DFT results

formula; space group; case; theory; remark; result
rhombohedral InOSc2; R-3m, No. 166; at 4.5 GPa; r²SCAN; -; change in volume -3.791 %
rhombohedral BrCa4HN2; R-3m, No. 166; -; SevenNet-l3i5 (machine-learned potential); -; "elastic constant C44 29.33 GPa; Poisson's ratio (Hill average) 0.241; longitudinal speed of sound in a polycrystal 5.771 km/s; transverse speed of sound in a polycrystal 3.371 km/s; elastic Debye temperature 420.5 K"
rhombohedral GeSbTe3; R3m, No. 160; +3% biaxial strain in the (0001) plane; rev-vdW-DF2; -; volume 30.3 Å³ per atom
monoclinic Mo4NbV; P21/m, No. 11; +2.4% biaxial strain in the (001) plane, other dimensions held; r²SCAN; -; "mean distance to the nearest neighbour 2.695 Å; shortest distance from Nb to its first shell of neighbours 2.787 Å; longest distance from Nb to its first shell of neighbours 3.230 Å"
tetragonal BIn2LaMn2; P4/mmm, No. 123; -; PBEsol+DMFT; -; computed band gap 0.00 eV
tetragonal Nb3Pt2; I4/mmm, No. 139; -; r2SCAN+SOC; -; density of states within about 0.2 eV of the Fermi level 0.742 states/eV per atom
monoclinic As2B5N3; Cm, No. 8; -; MACE-MPA-0 (machine-learned potential); doubtful: it relaxed to a cell whose proportions differ from the given one's by over 8%; volume 8.7 Å³ per atom
orthorhombic CSe2; Cmce, No. 64; at 2 GPa; SOGGA11-X; -; computed band gap 4.06 eV
orthorhombic BaO3Si; -; -1.2% biaxial strain in the (001) plane; rigid-ion Morse (force field); -; "energy relative to the unstrained cell 1.547 meV/atom; mean in-plane stress, positive in tension -1.265 GPa"
rhombohedral Ga3O7V; R3m, No. 160; -; SCAN+rVV10; -; computed band gap 3.82 eV
rhombohedral Cd6MgSe5Te2; R3m, No. 160; -; r²SCAN; -; formation energy -0.76 eV per atom
rhombohedral FeNa2RuSe6; R-3, No. 148; -; r2SCAN+SOC; -; "density of states within about 0.2 eV of the Fermi level 0.638 states/eV per atom; largest spin moment on one atom 2.924 μB; largest orbital moment on one atom, in size 0.055 μB"